Calculated properties

Compound	Symmetry	Theory	Result
BaMgCdF6	Imma	r²SCAN shifted to the HSE06 gap	refractive index along the a axis at 589 nm 1.52; refractive index at 589 nm for light polarized along b 1.53; n (E ∥ c, λ = 589 nm) 1.51
thallium calcium oxide (Tl<sub>2</sub>Ca<sub>3</sub>O<sub>6</sub>)	Pbam	r²SCAN shifted to the HSE06 gap	refractive index along the a axis at 589 nm 2.31; refractive index at 589 nm for light polarized along b 2.40; n (E ∥ c, λ = 589 nm) 2.28
WLaO<sub>4</sub>Br	C2/m	r²SCAN shifted to the HSE06 gap	refractive index at 589 nm for light polarized along b 1.86; n (λ = 589 nm, E at 3° to c) 1.97; refractive index at 589 nm nearly normal to the bc plane 2.00
weberite-type U<sub>2</sub>Ba<sub>2</sub>O<sub>7</sub>	-	r²SCAN+U shifted to the HSE06 gap	refractive index along the a axis at 589 nm 2.01; refractive index at 589 nm for light polarized along b 2.02; n (E ∥ c, λ = 589 nm) 2.04
Sn2VCl6	P21/c	r²SCAN+U+rVV10 shifted to the HSE06 gap	refractive index at 589 nm for light polarized along b 2.10; n (λ = 589 nm, E at 18° to c) 2.14; RI at 589 nm (vibration direction 17° from a) 2.15
sodium thallium holmium iodide (NaTl<sub>2</sub>HoI<sub>6</sub>)	R3	r²SCAN+rVV10 shifted to the HSE06 gap	ordinary refractive index at 589 nm 2.21; n (E ∥ c, λ = 589 nm) 2.16
sodium lithium bismuth sulfide (NaLi<sub>2</sub>Bi<sub>3</sub>S<sub>6</sub>)	C2/m	r²SCAN shifted to the HSE06 gap	RI at 589 nm (vibration direction 38° from a) 3.22; n (λ = 589 nm, E at 51° to c) 3.41; refractive index at 589 nm for light polarized along b 3.44
CrV<sub>5</sub>P<sub>6</sub>O<sub>24</sub>	P1	r²SCAN+U shifted to the HSE06 gap	RI at 589 nm (vibration direction 59° from a) 1.09; n(589 nm) at 57° from the b axis 1.77; RI at 589 nm (vibration direction 32° from a) 1.85